Computed values

| Formula | Symmetry | System | Theory | Remark | Result |
|---|---|---|---|---|---|
| Ag11CuSn4 | Fmm2, no. 42 | neutral silver vacancy (site 4 of 5), supercell of 32 atoms | DFT (PBE) | - | density of states within about 0.4 eV of the Fermi level 0.295 states/eV per atom |
| ZrTi3N4 | Pm-3m, no. 221 | hafnium on the zirconium site, 1 out of 4 | DFT (PBEsol) | - | density of states within about 0.4 eV of the Fermi level 0.409 states/eV per atom |
| SnPt2Se6 | P-3m1, no. 164 | neutral antisite selenium on the tin sublattice, supercell of 36 atoms | DFT (PBE) | - | density of states within about 0.4 eV of the Fermi level 0.193 states/eV per atom |
| Na2IrO3 | C2/m | Bi substituting for Ir, 25% Bi | rSCAN | - | density of states within about 0.4 eV of the Fermi level 0.262 states/eV per atom; spin polarisation near the Fermi level -55.98 %; net spin moment of the cell 2.057 μB; largest spin moment on one atom 0.730 μB |
| Fe2Co3Ni3 | P4mm, no. 99 | ruthenium on the iron site (next to 4 Co and 8 Ni), doped with 25% ruthenium | DFT (PBEsol) | - | density of states within about 0.4 eV of the Fermi level 1.079 states/eV per atom; spin polarisation near the Fermi level -29.64 %; net spin moment of the cell 21.08 μB; largest spin moment on one atom 2.814 μB |
| HfZr5N6 | P2/m | neutral N vacancy (site 4 of 4), 24-atom cell | DFT (r2SCAN) | - | density of states within about 0.4 eV of the Fermi level 0.323 states/eV per atom |
| HfMoN2 | P-6m2, no. 187 | neutral nitrogen vacancy (next to 2 Hf and 3 Mo), supercell of 32 atoms | DFT (PBEsol) | - | density of states within about 0.4 eV of the Fermi level 0.465 states/eV per atom |
| WMoO2S2 | P-6m2, no. 187 | fluorine on the sulfur site, 1 out of 8 | DFT (r2SCAN) | doubtful: the average over energy may be far from the value at the Fermi level itself, and can even change the other way | density of states within about 0.4 eV of the Fermi level 0.148 states/eV per atom |
| Rh2CdSn | Fm-3m | neutral Cd vacancy, 32-atom cell | DFT (PBEsol) | doubtful | density of states within about 0.4 eV of the Fermi level 0.407 states/eV per atom |
| In4GaTe5 | R-3m | - | PW91 | - | density of states within about 0.4 eV of the Fermi level 0.455 states/eV per atom; shear modulus (Hill average) 17.02 GPa; Young's modulus (Hill average) 44.71 GPa; elastic constant C11 64.34 GPa; elastic constant C12 29.09 GPa; elastic constant C13 29.04 GPa |
| HfTiV2O8 | Immm | - | WC | - | density of states within about 0.4 eV of the Fermi level 0.428 states/eV per atom; spin polarisation near the Fermi level 97.45 %; largest spin moment on one atom 0.951 μB |
| TaS2 | - | neutral S vacancy in a sheet, 36-atom cell | DFT (r2SCAN) | - | density of states within about 0.4 eV of the Fermi level 0.289 states/eV per atom |
| Ag5CuSn2 | Pm, no. 6 | lead on the tin site (site 1 of 2), doped with 12.5% lead | DFT (r2SCAN) | - | density of states within about 0.4 eV of the Fermi level 0.252 states/eV per atom |
| TiMoTe4 | P-6m2, no. 187 | bismuth on the molybdenum site, 1 out of 4 | DFT (PBE) | - | density of states within about 0.4 eV of the Fermi level 0.680 states/eV per atom |
| NbTi3C4 | R-3m, no. 166 | phosphorus on the carbon site (next to 3 Nb and 3 Ti), doped with 25% phosphorus | DFT (r2SCAN) | - | density of states within about 0.4 eV of the Fermi level 0.323 states/eV per atom |
| Pt2AgZn | Pmmm, no. 47 | indium on the silver site, biaxial ε∥ = +1% on (100) ≡ {100}_tet, doping level 1/8 | vdW-DF-C09 | - | density of states within about 0.4 eV of the Fermi level 0.331 states/eV per atom |